| compound | symmetry | system | method | remark | result |
|---|---|---|---|---|---|
| the reaction Al(C2H5)2Br* → Al(C2H5)2* + Br* on Al-terminated Al3Ti(110) | - | - | rev-vdW-DF2 | this method missed its lab check; only an estimate, as no saddle converged; a reactant or product has no intact minimum | energy of the transition state relative to the gas-phase reactant -1.41 eV |
| CoAl (cobalt monoaluminide) | Pm$\bar{3}$m, No. 221 | self-supporting film (orientation (100), thickness 1.84 nm), 13-atomic-layer slab with two Al-terminated surfaces | RPBE on rescaled PBEsol geometries | not checked against measurements | excess energy over the bulk crystal (0 K, surplus atoms referred to Al metal) 0.097 eV/atom; excess energy per nominal surface area (0 K, surplus atoms referred to Al metal) 1.23 J/m² |
| gas-phase oxidative addition Mo(CH2CHCH2)Cp(CO) + SiH4 → MoH(CH2CHCH2)(SiH3)Cp(CO) | - | - | ωB97X-D3(BJ) | the bond is only partly broken in the product | Si-H distance (broken bond, in the product) 1.89 Å; Si-H Mayer bond order (broken bond, in the product) 0.24; Mo-Si distance (new bond in the product) 2.51 Å; Mo-Si Mayer bond order (new bond in the product) 0.75; Mo-H distance (new bond in the product) 1.71 Å; Mo-H Mayer bond order (new bond in the product) 0.60 |
| hexagonal wurtzite GaN containing scandium on 50% of cation sites, arranged as whole columns along [0001] | - | Ga$_{24}$Sc$_{24}$N$_{48}$ cell at its equilibrium lattice parameters | DFT (LDA) | the same calculation in r2SCAN+rVV10 missed its lab check | optical permittivity perpendicular to c 6.36; optical permittivity along c 6.54 |
| AlN(10$\bar{1}$0) with 1 ML of OH on Al and 1 ML of H on N (1 ML = one per top-layer atom of that element) | - | Cl atom (no bond to the surface; accepting an H bond from N, accepting 2 H bonds from O) of reacted SiCl4 (split into Cl3Si (on O) and Cl (with no bond to the surface)), areal coverage of 1.08 per square nanometer | r2SCAN on r2SCAN+rVV10 geometries | the surface is metastable, as it has a lower form; other products may be lower | Bader charge of Cl (ground state) -0.75 e; Bader charge of Cl (with the core hole, counting its charge) 0.03 e; adsorbate's gain of Bader electrons with the core hole (which overstates the charge transfer) 0.19 |
| O interstitial in a metal–insulator–metal stack of amorphous HfO$_{2}$ with W(110) electrodes | - | 2.2 Å from the terminating plane of the electrode at interface 2, density per area 8.8×10¹³ cm⁻² | LAK | one site in one model; includes another atom's leaving its site; includes a wider rearrangement of the stack; another form of the defect shifts it differently; only its sign was checked against measurements | shift of the electron barrier (positive if the effective work function rises) 0.13 eV |
| amorphous In-Ga oxide (In:Ga = 1:2) | - | In atom (neighbours O at 2.10, 2.12, 2.13, 2.16, 2.23 and 2.42 Å; nearest metal In at 3.08 Å; 6.12 Å from the defect) at an O vacancy (charge +1; the missing O was bonded to 1 In and 2 Ga; nearest metals Ga at 1.7 Å, In at 1.9 Å, Ga at 2.3 Å, In at 2.7 Å and Ga at 3.5 Å) | LAK on r2SCAN geometries | a learned potential made the glass; this form is never the stable one in HSE06 | net s spin on the atom (in its PAW sphere) 0.003 electrons; net p spin on the atom (in its PAW sphere) 0.001 electrons; net d spin on the atom (in its PAW sphere) 0.000 electrons |
| bare β-Si3N4(0001) | - | C atom (bonded to H, 2 C and Ru; one of 8 alike) of intact adsorbed RuCp2, coverage 0.67 per nm² | r2SCAN on r2SCAN+rVV10 geometries | the surface is metastable, as it has a lower form; partly dissociated, with a bond stretched by over 18% | Bader charge of C (ground state) -0.07 e; Bader charge of C (with the core hole, counting its charge) -1.22 e; adsorbate's gain of Bader electrons with the core hole (which overstates the charge transfer) 0.29; range of the initial-state C 1s shifts over the like atoms (highest less lowest) 0.74 eV |
| monoclinic (P21/c) ZrO2 with uncompensated vacancies on 6.25% of the O sites | - | stress-free, Zr32O60 cell | r2SCAN+rVV10 | not checked against measurements | mean static permittivity (at fixed strain) 20.5; mean optical permittivity 6.24; lowest principal static permittivity (at fixed strain) 16.6; middle principal static permittivity (at fixed strain) 21.6; highest principal static permittivity (at fixed strain) 23.1 |
| single gas-phase pair of neutral Ne and Si atoms | - | best candidate found for the electronic ground state | scalar-relativistic r2SCAN | - | highest occupied orbital energy (0.35 Å apart) -7.47 eV; highest occupied orbital energy (0.4 Å apart) -6.87 eV; highest occupied orbital energy (0.45 Å apart) -6.37 eV; highest occupied orbital energy (0.5 Å apart) -5.97 eV; highest occupied orbital energy (0.6 Å apart) -5.02 eV; highest occupied orbital energy (0.7 Å apart) -4.42 eV |
| the gas-phase reaction Al(NEt2)3 + H2S → Al(NEt2)2(SH) + HNEt2 | - | - | PBE0-D3(BJ) | not checked against measurements; the reactants first form a complex; the barrier from the reactants' complex may be much higher | activation enthalpy at 298 K (one step, from separated reactants) -23.9 kJ/mol; activation entropy at 298 K and 1 bar (one step, from separated reactants) -162 J/(mol K) |
| bare alpha-Al$_{2}$O$_{3}$ (0001) | - | Cl atom (bonded to Cl, and to Al of the surface) of intact adsorbed Cl2, areal coverage of 0.73 per square nanometer | r2SCAN+rVV10 | at best metastable, as a reacted form is lower | bond length Cl-Cl 2.07 Å; bond length Cl-Al (to the surface) 2.36 Å; height above the adsorbate-free surface's top heavy atom 2.2 Å |
| α-cristobalite SiO$_{2}$(101) with 4.9 Q3 silanols per nm² | - | etch step (*O)2Si(OH)2 + H2O(g) + H2O(g) → (*O)Si(OH)3 + *OH + H2O(g) (H2O breaking the Si-O back bond, with a second H2O as the proton's relay; once the site has reacted with 1 H2O), 1.63 nm² surface cell | r2SCAN+rVV10 | - | Bader charge of the reacting Si atom at the transition state 3.35 e |
| gas-phase dissociative ionization e⁻ + GaEt2Cl → GaEt2⁺ + Cl + 2 e⁻ | - | - | r2SCAN-D4//ωB97X-D3(BJ) | not checked against measurements | thermochemical threshold energy at 0 K 10.54 eV |
| SiClI$_{2}$ adsorbed on the (131) surface of C54-phase TiSi$_{2}$ with mixed Si/Ti termination (lattice parameters a < b < c) | - | - | r2SCAN+rVV10//rev-vdW-DF2 | the same calculation in rev-vdW-DF2 missed its lab check; some starts fell apart, so it may be short-lived | formation energy (against HCl(g), SiH4(g), HI(g) and H2(g)) -4.82 eV |
| 3C-carborundum | - | Ag$_{Si}$, defect conc. 1E20/cm³, zero charge, 3 unpaired e⁻ | PBEsol (partly with r2SCAN force constants) + T-matrix and Boltzmann transport | the same calculation in r2SCAN missed its lab check; leaves out scattering by the defect's spin or reorientation; may not be converged in the phonon mesh; from a small supercell, whose images affect the defect strongly | lattice thermal conductivity at 200 K 246 W/(m K); lattice thermal conductivity at 400 K 152 W/(m K); lattice thermal conductivity at 600 K 111 W/(m K) |
| Cu$_{2}$O(100) with 5.6 bridging OH per 100 Å² (model for the native oxide on copper) | - | reaction [C4H9O3P]H* + MoCl5 → [C4H9O3P]MoCl4* + HCl at a full inhibitor layer of butylphosphonic acid (bound by BuPO3H2 + OH* → PC4H10O3* + H2O; 5.6 per nm²), 1.43 nm² surface unit cell, gas-phase pressure of 10 Pa | transition-state theory on rev-vdW-DF2//r2SCAN+rVV10 | not checked against measurements; from a constrained structure, not a true saddle; with estimated vibrations | log10 of the reaction probability per collision (400 °C) -37.5 |
| the gas-phase reaction Se(OiPr)2 + NH3 → Se(NH2)(OiPr) + iPrOH | - | - | PBE0-D3(BJ)//ωB97M-V | not checked against measurements; the barrier from the reactants' complex may be much higher | activation enthalpy at 298 K (one step, from separated reactants) 125.3 kJ/mol |
| Mo(110) (clean surface) | - | tetrakis(dimethylamido)hafnium adsorbed on a full inhibitor layer of trimethoxy(propyl)silane (bound by Si(nPr)(OMe)3 → SiC5H13O2* + CH2O* + ½ H2; 2.0 per nm²), 1.54 nm² supercell | rev-vdW-DF2//r2SCAN+rVV10 | not checked against measurements | molecular adsorption energy (negative if bound) -0.65 eV |
| near-interface Ge dangling-bond defect backed by one Ge and two Si at SiO$_{2}$ on relaxed Si$_{0.5}$Ge$_{0.5}$(001) | - | 0.5 Å into the Si0.5Ge0.5 from interface 2, total charge 0, reaction: Ge• + H2 → Ge-H + H | HSE06 + transition-state theory with a kT/h prefactor | one path at one site in one model; the released atom ends up bonded, not free; this method missed its lab check | log10 of the zero-point-corrected reverse rate per second (at 125 °C) 1.2; log10 of the zero-point-corrected reverse rate per second (at 400 °C) 6.2 |
| HexSH adsorbed on TiN(111), with a full layer of O in the places of the next N, and H on one O in three | - | coverage 0.62 per nm², intact | r2SCAN+rVV10 | an idealized termination | shortest hydrogen bond (O-H···S, from the surface's H to the acceptor) 2.16 Å |
| clean (100) surface of TaC | - | etch step Cl2(g) → 2 Cl (each on 1 Ta) (Cl2 breaking its Cl-Cl bond), 1.29 nm² surface cell | r2SCAN+rVV10 | - | zero-point correction to the reaction energy (from the separated reactants to the product) 0.04 eV |
| HF-facilitated reaction of water with SiCl(OH)$_{2}$-Cl that breaks the Si–Cl bond in aqueous solution | - | 3 extra explicit H2O, [etchant] = 1 M, associative pathway | ωB97M-V/C-PCM//B3LYP-D4 | this method missed its lab check | Gibbs energy of the reactant complex relative to the separated reactants (25 °C) 16.0 kJ/mol; Gibbs energy of the first transition state relative to the separated reactants (Si-O forms, 25 °C) 47.7 kJ/mol; Gibbs energy of the intermediate relative to the separated reactants (adduct, 25 °C) 30.5 kJ/mol; Gibbs energy of the second transition state relative to the separated reactants (Si-Cl breaks and 3 H transfers, 25 °C) 37.1 kJ/mol; Gibbs energy of the product complex relative to the separated reactants (25 °C) -7.2 kJ/mol |
| dissociative ionization of gas-phase SBr$_{2}$ by electron impact to give SBr⁺ + Br + 2e⁻ | - | - | PBE0-D3(BJ)//ωB97X-D3(BJ) | not checked against measurements | thermochemical threshold energy at 0 K 11.41 eV |
| tetragonal (P4mm) BaTiO$_{3}$(001) sandwiched between short-circuited Pd(001) electrodes | - | 16 cation planes thick, ending in TiO2 below and BaO above, fcc Pd strained to fit the film, abrupt single-domain model, polarized toward the top interface | r2SCAN+rVV10 | not checked against measurements | out-of-plane electric field in the film (negative if it opposes the polarization) 0.5 MV/cm |
| Ti_ad on the S-terminated surface of free-standing monolayer WSSe (Janus 2H) | - | - | r2SCAN+rVV10 | not checked against measurements | binding energy of the free neutral atom to the sheet (positive if bound) 2.73 eV |
| Ga dangling bond (two As and one O neighbours) near the interface of Al$_{2}$O$_{3}$ on Ga-terminated GaAs(001) | - | 0.5 Å into the GaAs from interface 2, the lower cation-terminated (001) face of GaAs against Al2O3, total charge 0, reaction: Ga• + NH3 → Ga-NH2 + H | DFT-HSE06 | one path at one site in one model; the released atom ends up bonded, not free; not checked against measurements | reverse barrier 0.43 eV |
| a-HfO$_{2}$ (6.7 OH/nm²) | - | O atom (bonded to C, and to Hf of the surface) of intact adsorbed HCOOH, areal coverage of 0.84 per square nanometer | r2SCAN on r2SCAN+rVV10 geometries | one small patch, and a learned potential made the glass; at best metastable, as a reacted form is lower | Bader charge of O (ground state) -1.24 e |
| bare Rh(111) slab | - | surface Rh atom (bonded to 9 Rh, and to Hf of the adsorbate; level with the adsorbate-free surface's top heavy atom) beside the adsorbed product of the step Hf(NMe2)4 → Hf(NMe2)3* + NMe2*, areal coverage of 1.01 per square nanometer | PBEsol ΔSCF on r2SCAN+rVV10 geometries | its lab check passed, but had no case like this; the product may have lower forms | core-level Rh 3d5/2 binding energy (from the Fermi level, calibrated to one measured line) 306.91 eV; core-level Rh 3d5/2 binding-energy shift (relative to the substrate's own line) -0.31 eV |
| MoN (molybdenum mononitride) | Pnma, No. 62 | Ru$_{i}$ | DFT-r2SCAN | not checked against measurements; the perfect host can distort, which makes this less sure | solution energy (against bulk Ru) 7.36 eV |
| the gas-phase dissociation Ru(CO)4(OH2)⁺ → Ru(CO)3(OH2) + CO⁺ | - | - | ωB97M-V//ωB97X-D3(BJ) | not checked against measurements | dissociation energy at 0 K 8.50 eV |
| C (carbon) | Fd$\bar{3}$m, No. 227 | C PKA, struck atom bonded to 4 C, 27.1 eV transferred, single event, 184 atoms per cell, 0 K, initial momentum along [-0.04 -0.73 1], 35° off the direction to a bonded atom, C lying 2.5 Å downrange at a lateral offset of 0.4 Å | r2SCAN molecular dynamics | - | number of vacant C sites left 0.00; number of atoms left out of place (interstitial, shifted or on another element's site) 2; number of atoms that took a like atom's site 0.00; final distance of the struck atom from its site 0.8 Å |